ordered Mo₀.₅W₀.₅O₃ (P4mm, no. 99); PBEsol (remark: doubtful: the cell and its end members may not have kept one structure); formation energy referenced to the P4/nmm phases of WO₃ and MoO₃ 3.061 meV/atom